Calculated properties

CuP10 [P-1]; r2SCAN+rVV10; C11: 78.3 GPa; C12: 9.4 GPa; C13: 3.8 GPa; C22: 61.8 GPa; C23: 29.2 GPa; C33: 115 GPa
tetragonal Sc₄RuCu [P4/mmm]; r2SCAN; interband imaginary permittivity ε″ at 3 eV: 10; interband imaginary permittivity ε″ at 5 eV: 7.9
tetragonal PrCu₂Ge₂ [I4/mmm]; r2SCAN (remark: metallic, and in good metals electrons carry most of the heat); B/G: 1.74; longitudinal elastic wave velocity (vl): 4.90 km s⁻¹; shear wave velocity: 2.80 km s⁻¹; average elastic wave velocity vm: 3.11 km s⁻¹; Debye temperature: 355 K; minimum phonon thermal conductivity: 0.86 W/(m·K)
trigonal Cs₃Na₂UCl₉ [P3̄m1]; r2SCAN+U; average Bader volume of Cs: 40.7 Å3; average Bader volume of Na: 9.0 Å3; average Bader volume of U: 18.8 Å3; average Bader volume of Cl: 35.8 Å3
orthorhombic Ag₂PuCl₆ [Pnnm]; r2SCAN+U; distance to the convex hull: 4 meV per atom; theoretical density: 4.61 g cm⁻³
Eu2O2Br [C2/m]; HSE06; calculated electronic band gap: 0.21 eV
trigonal Ta₁₀Ga₆B [P3̄1m]; r2SCAN; minimum Ta–B interatomic distance: 2.31 Å; first-neighbor distance r(Ta–Ta): 2.64 Å; minimum Ta–Ga interatomic distance: 2.68 Å
monoclinic CrHfSe₄ [P2/m]; r2SCAN+rVV10; Drude plasma energy ħΩ_p: 2.68 eV; Fermi-surface rms average of vF: 3.88 ×10⁵ m/s; interconnect figure of merit ρλ: 28.5 ×10⁻¹⁶ Ω m²; lowest Drude plasma frequency: 2.16 eV; Drude plasma energy (maximum over directions): 3.16 eV; resistivity × MFP along the best axis: 21.1 ×10⁻¹⁶ Ω m²
cubic samarium oxide (Sm₂O₃) [Ia3̄]; r2SCAN; B/G: 2.46; longitudinal elastic wave velocity (vl): 5.55 km s⁻¹; shear wave velocity: 2.85 km s⁻¹; average elastic wave velocity vm: 3.19 km s⁻¹; Debye temperature: 375 K; minimum phonon thermal conductivity: 0.97 W/(m·K); vs experiment: Sm2O3 (phase not stated): Debye temperature 426 K
hexagonal Y₃WAl₃Ge₂ [P6̄2m]; r2SCAN; average Bader volume of Y: 16.0 Å3; average Bader volume of W: 36.5 Å3; average Bader volume of Al: 12.7 Å3; average Bader volume of Ge: 30.4 Å3
orthorhombic lanthanum ditelluride (LaTe₂) [Pma2]; r2SCAN+rVV10; Drude plasma energy ħΩ_p: 1.15 eV; Fermi-surface rms average of vF: 4.13 ×10⁵ m/s; interconnect figure of merit ρλ: 177 ×10⁻¹⁶ Ω m²; lowest Drude plasma frequency: 0.36 eV; Drude plasma energy (maximum over directions): 1.58 eV; resistivity × MFP along the best axis: 101 ×10⁻¹⁶ Ω m²
orthorhombic Ca₅Cr₃O₁₂ [Pnma]; r2SCAN+U; magnetic moment: 0.20 μ_B/atom
orthorhombic YAg₃Al₂ [Cmmm]; r2SCAN; Drude plasma energy ħΩ_p: 5.31 eV; Fermi-surface rms average of vF: 7.45 ×10⁵ m/s; interconnect figure of merit ρλ: 13.8 ×10⁻¹⁶ Ω m²; lowest Drude plasma frequency: 5.02 eV; Drude plasma energy (maximum over directions): 5.65 eV; resistivity × MFP along the best axis: 12.6 ×10⁻¹⁶ Ω m²
orthorhombic ZrVB₂ [Amm2]; r2SCAN; shear modulus: 158 GPa; Young's modulus E: 376 GPa; Poisson's ratio σ: 0.19; theoretical density: 5.97 g cm⁻³; bulk modulus B: 199 GPa; universal elastic anisotropy index: 0.31
orthorhombic LuBi₃O₄Cl₄ [Amm2]; r2SCAN shifted to the HSE06 gap + SOC; absorption threshold for vertical transitions at α = 1 μm⁻¹: 3.83 eV; calculated excess of the optical onset over the energy gap: 0.44 eV; absorption threshold for vertical transitions at α = 10 μm⁻¹: 4.37 eV; direct absorption coefficient at 589 nm: 0.00 per μm; ideal solar cell efficiency η (thickness L = 0.5 μm, direct absorption): 0.3 %
monoclinic CrNbTe₄ [P2/m]; r2SCAN+rVV10; N(EF): 0.23 per eV per atom
Mg3Cu7Si4 [C2/m]; r2SCAN; spectral reflectance R(λ) at 450 nm: 52 %; spectral reflectance R(λ) at 550 nm: 60 %; spectral reflectance R(λ) at 633 nm: 62 %; spectral reflectance R(λ) at 650 nm: 62 %
rhombohedral Y₂MgVO₆ [R3̄]; r2SCAN+U; average spin moment per V atom including induced moments: 1 μ_B
FrMg4P3 [P4/mmm]; r2SCAN+rVV10; average electron effective mass: 0.35 m_0
rhombohedral CsTlZn₂Cl₈ [R3̄]; r2SCAN+rVV10; average QTAIM charge of Cs: 0.89 e; average QTAIM charge of Tl: 1.42 e; average QTAIM charge of Zn: 1.17 e; average QTAIM charge of Cl: -0.58 e
Mn2Pd5Au5 [C2/m]; r2SCAN; heat of formation: -0.30 eV atom⁻¹
TlAg2RhF8 [P2/m]; r2SCAN; mean atomic volume: 15.4 Å³/atom
trigonal RbBaDyBr₆ [P3̄1c]; r2SCAN+rVV10; energy separation between the two highest valence bands: 0.00 eV
triclinic Li₈Mn₂Pa₂O₁₁ [P1]; r2SCAN+U; m*h (∥ [110]): 2.8 m_0; hole eff. mass (6° from [11̄0]): 15 m_0
trigonal IrAuSn₂ [P3̄m1]; r2SCAN; average Bader volume of Ir: 21.9 Å3; average Bader volume of Au: 23.4 Å3; average Bader volume of Sn: 19.3 Å3
tetragonal Ca₂IrCdN [P4/mmm]; r2SCAN; minimum Ir–N interatomic distance: 1.90 Å; minimum Ca–N interatomic distance: 2.54 Å; minimum Ca–Cd interatomic distance: 3.17 Å
monoclinic C₁₁H₁₃N₃O₃ [P2₁]; HSE06; calculated electronic band gap: 3.83 eV
cubic ThRu₃C [Pm3̄m]; r2SCAN; shear modulus: 111 GPa; Young's modulus E: 288 GPa; Poisson's ratio σ: 0.30; theoretical density: 12.2 g cm⁻³; bulk modulus B: 236 GPa; universal elastic anisotropy index: 0.08
tetragonal YTi₄Co₅ [P4/mmm]; r2SCAN; magnetic moment: 0.41 μ_B/atom
USnF6 [P2/c]; r2SCAN+rVV10; electron effective mass at 3° from [101]: 13 m_0
C15H17AgN2O2S [P-1]; r2SCAN+rVV10 shifted to the HSE06 gap; RI at 589 nm (42° from the c axis): 1.66; refractive index at 589 nm in a direction 58° from the a axis: 1.87; refractive index at 589 nm in a direction 38° from the a axis: 1.90
rhombohedral Li₇Cu₂N₃ [R3̄m]; r2SCAN; copper 3d occupation number per atom: 9.5; barycentre of the filled part of the Cu 3d band referenced to the valence band edge Ev: -2.59 eV; nitrogen 2p occupation number per atom: 4.8; barycentre of the filled part of the N 2p band referenced to the valence band edge Ev: -2.70 eV